When CePaV2O8 in C2, No. 5 is calculated with r²SCAN+U, the electron band mass is 18.00 m0. We ran r²SCAN+rVV10 on K3NaZr2Te6 in C2/m, No. 12 and found that its electron band mass is 1.60 m0. We ran r²SCAN+U+rVV10 on MnGe3Cl8 in P1, No. 1 and found that its electron band mass is 0.84 m0. When K3Y3PuS8 in R-3m, No. 166 is calculated with r²SCAN+rVV10, the electron band mass is 9.70 m0.